Simulation summary

amorphous B55N23H22 at 2.413 g/cm³
functional: r²SCAN+rVV10
remark: a learned potential made the glass
clamped-ion relative permittivity: 7.02
ε(0): 10.2

a-Si0.57Mg0.43O1.57
functional: r²SCAN+rVV10
remark: a learned potential made the glass
clamped-ion relative permittivity: 2.50
ε(0): 6.72